## Co2AuCu [P4/mmm]
DFT-PBEsol results
net moment: 0.87 μB/atom

## KSrBiI6 [P312, trigonal]
DFT-PBEsol results
energy of formation: -1.29 eV/atom